DFT results

r2SCAN with HSE06 band edges run on ordered Sc0.25Ga0.75N in Cm, vanadium dopant on a Sc site, defect formation energy minimized over growth conditions (remark: further charges may be stable) finished: defect formation energy of the +2 charge state for EF at the valence band edge = -4.20 eV, defect formation energy of the +1 charge state for EF at the valence band edge = -2.36 eV, defect formation energy of the 0 charge state for EF at the valence band edge = 0.29 eV
r²SCAN run on Cu1 O10 P2 Ti2 in P21/c, (10-2) face, outermost layer O, subsurface O and Ti finished: E_CBM − ESS (lowest unoccupied surface state) = 0.41 eV, scalar surface stress ½ Tr f (positive if tensile) = 4.3 N/m
r2SCAN with HSE06 band edges run on chernovite-(Y) (YAsO4), Zr_Y, defect formation energy minimized over growth conditions finished: defect formation energy of the +1 charge state for EF at the valence band edge = -2.97 eV, defect formation energy of the -1 charge state for EF at the valence band edge = 6.34 eV
r2SCAN+U run on Mo2 O4 Zn1 in Fd-3m, (111) face, outermost layer a half-occupied layer of Mo, subsurface Zn, from the bulk band edges finished: conduction band minimum below the vacuum level = 1.4 eV
r2SCAN with HSE06 band edges run on K1 La1 Na1 Nb1 O5 in P4/nmm, Va_O, 8j position, fractional coordinates 0.02, 0.02, 0.68, at the defect's most favourable allowed chemical potentials (remark: further charges may be stable) finished: ΔHf (EF = E_VBM + Eg/2) = -1.12 eV
r2SCAN with HSE06 band edges run on Os1 Sb1 Se1 in P21/c, Br_Se (remark: further charges may be stable) finished: N_unpaired (q = +1) = 0.00, N_unpaired (q = 0) = 1, N_unpaired (q = -1) = 0.00
r2SCAN with HSE06 band edges run on Ca4MgSi2N6 in Fddd, Si on Mg's site (remark: further charges may be stable) finished: N_unpaired (q = +2) = 0.00, N_unpaired (q = 0) = 0.00, N_unpaired (q = -1) = 1, N_unpaired (q = -2) = 0.00
RPA+ on r2SCAN's orbitals run on N4 Si3, diffusion of interstitial Br, β-phase, +1 charge state (remark: this method missed its lab check) finished: energy barrier to migration along [0 0 1] = 0.30 eV
HSE run on Ga2 O4 Sr1 in Ama2, (100) face, outermost layer GaO, subsurface O, from the bulk band edges finished: conduction band minimum below the vacuum level = 4.5 eV
r2SCAN+U run on O5 Ti3 in P2/c, (100) face, outermost layer O, subsurface O and Ti, from the bulk band edges finished: VBM depth below vacuum = 5.0 eV
r2SCAN+rVV10 run on CaSb2Te4 in R-3m finished: monolayer electron affinity = 4.09 eV, layer thickness d (between outermost atomic centres) = 11.11 angstrom, layer strain upon isolation from the bulk = -0.4 %, interlayer distance in the bulk crystal = 14.12 angstrom, shortest interlayer contact = 3.93 angstrom
r²SCAN run on B6 Ba2 Cd1 O12 in R-3, (0001) face, outermost layer Ba, subsurface 3 O finished: offset of occupied surface levels above the VB edge = 0.14 eV, scalar surface stress ½ Tr f (positive if tensile) = -0.3 N/m
r2SCAN+rVV10 run on ordered Mg0.25Cd0.75Te in I-42m, (001) face, outermost layer a half-occupied layer of Cd, subsurface 2 Te, from the bulk band edges finished: VBM depth below vacuum = 5.5 eV
r²SCAN run on As2 Cr2 Eu1 in I4/mmm finished: average volume per atom = 20 Å³ per atom
r2SCAN+rVV10 run on K4OBr2 in I4/mmm, (101) surface, ending in half a plane of K over Br finished: outward relaxation of surface K atoms relative to the slab center = -0.01 angstrom
r²SCAN run on Chevrel-phase SrMo6S8, (10-11) face, outermost layer a half-occupied layer of Sr, subsurface S finished: work function = 3.9 eV
r²SCAN run on Co1 Nb4 S8 in P63/mmc, (10-10) face, outermost layer 2 Nb, subsurface 4 S finished: surface energy σ = 1.3 J/m2
r²SCAN run on L21 ScPd2Ga, single manganese impurity atom (remark: it replaces Sc) finished: enthalpy of solution at saturation = 0.13 eV, volume difference relative to the pure host = -4.4 Å³ per solute atom, solute magnetic moment = 4.0 Bohr magnetons
r2SCAN with HSE06 band edges run on Ca6GaN5 in P63/mcm, C on N's site, site 6g at 0.7 0 0.25 finished: (0/+) charge transition level above the VBM = 0.49 eV, (0/+) charge transition level below the CBM = 1.14 eV, (-/0) charge transition level above the VBM = 1.47 eV, (-/0) charge transition level below the CBM = 0.16 eV
HSE run on C14H14Cl2N4Zn in P21, (100) face, outermost layer H (out of CH2), subsurface H (out of NH), H, a half-occupied layer of C, C, N (out of NH), Cl, CH (out of CH2) and CH3, from the bulk band edges finished: conduction band minimum below the vacuum level = 1.0 eV
r2SCAN with HSE06 band edges run on Cu1 La1 O1 Se1 in P4/nmm, H_i, defect formation energy minimized over growth conditions (remark: further charges may be stable) finished: ΔHf (EF = E_VBM + Eg/2) = 1.94 eV
HSE run on B3 La1 Mn4 O10 in Cm, (010) face, outermost layer O, subsurface B, from the bulk band edges finished: VBM depth below vacuum = 7.4 eV
HSE run on LiYW2O8 in P2/c, (011) surface, ending in O over half a plane of Li2O2 and W, from the bulk band edges finished: VBM depth below vacuum = 8.8 eV
r2SCAN with HSE06 band edges run on As4 Be2 Si1 Sn1 in I-4, Va_Sn (remark: further charges may be stable) finished: N_unpaired (q = +1) = 1, N_unpaired (q = 0) = 0.00, N_unpaired (q = -2) = 2, N_unpaired (q = -3) = 1
r2SCAN+rVV10 run on Bi2 Yb1 in Cmcm, Va_Bi^×, 4c site (0, 0.74, 0.25), under Bi-rich conditions finished: formation enthalpy = 0.8 eV
r2SCAN with HSE06 band edges run on CeSiO4 in I41/amd, Cl on O's site (remark: further charges may be stable) finished: N_unpaired (q = +1) = 0.00, N_unpaired (q = 0) = 1
r²SCAN run on Hf1 O1 Ti2 in Cmmm, (110) face, outermost layer Hf, subsurface Ti finished: work function = 3.3 eV
r²SCAN run on Cr2 Hf1 in Fd-3m, (110) face, outermost layer a half-occupied layer of Cr, subsurface HfCr finished: outward relaxation of surface Cr atoms relative to the slab center = 0.09 angstrom
r2SCAN+rVV10 with HSE06 band edges run on P1 Pd1 S1 in Pbcn, Va_P, defect formation energy minimized over growth conditions (remark: further charges may be stable) finished: ΔHf (EF = E_VBM + Eg/2) = 1.91 eV
RPA+ on r2SCAN's orbitals run on Hf1 O2, diffusion of interstitial H, monoclinic, -1 charge state (remark: The r2SCAN search in the smaller supercell gave a path whose top lies 0.5 eV above this path's highest saddle in that same cell; this method missed its lab check) finished: migration barrier in the (1 0 0) plane = 1.66 eV
HSE run on monoclinic K2AgF4, (11-1) face, outermost layer KF, subsurface F, F, KF and 2 Ag, from the bulk band edges finished: conduction band minimum below the vacuum level = 3.8 eV
r2SCAN with HSE06 band edges run on Ba4 O10 Pt1 Ti2 in Cmce, Va_Pt (remark: further charges may be stable) finished: N_unpaired (q = +2) = 0.00, N_unpaired (q = 0) = 0.00, N_unpaired (q = -3) = 1, N_unpaired (q = -4) = 0.00